tetragonal NiCoPt₆Fe₄ [P4/mmm, No. 123], 1:1 superlattice
functional: DFT (PBEsol)
D(E) averaged from about 0.4 eV below to about 0.4 eV above EF: 1.021 states/eV per atom
spin polarization near the Fermi level: -32.29 %
maximum local spin moment: 2.880 μB

orthorhombic Ir₂Ti₂ZrHf [Imm2, No. 44], 1:1 superlattice
functional: DFT (PBEsol)
average volume per atom: 16.9 Å3/atom

A15 AlV₃
functional: r2SCAN-L
remark: doubtful: it includes the strain energy of another functional's geometry
formation enthalpy: -0.16 eV per atom

tetragonal Cd₂ZnV [P4/mmm, No. 123]
functional: r2SCAN meta-GGA
D(E) averaged from about 0.4 eV below to about 0.4 eV above EF: 0.654 states/eV per atom

hexagonal In₂Ag [P6₃/mmc, No. 194]
functional: r2SCAN meta-GGA
a-axis lattice constant: 3.391 Å
c: 13.58 Å
mass density: 8.288 g/cm^3
average nearest-neighbor distance: 2.907 Å
average bond length from Ag to its 6 closest atoms: 2.907 Å

tetragonal TiTa [P4/mmm, No. 123], 3:3 superlattice
functional: PET-MAD-S 1.6 (machine-learned potential)
average volume per atom: 17.7 Å3/atom

trigonal MoTiS₂TeSe [P3m1, No. 156], 2:2 superlattice
functional: mBEEF
calculated energy gap: 0.00 eV

orthorhombic CuAlPd₂ [Pmmm, No. 47], 3:3 superlattice
functional: DFT (PBEsol)
D(E) averaged from about 0.4 eV below to about 0.4 eV above EF: 0.284 states/eV per atom
GH: 65.81 GPa
Hill Young's modulus EH: 175.7 GPa
νH: 0.335
longitudinal wave velocity of the polycrystalline aggregate: 5.329 km/s
aggregate shear-wave velocity VS: 2.654 km/s